First-principles data

PBEsol run on InGaAl8N4P6 in Cm finished: mean separation ⟨d⟩ between indium and its 3 closest neighbors = 2.259 angstrom, mean separation ⟨d⟩ between gallium and its 3 closest neighbors = 2.079 angstrom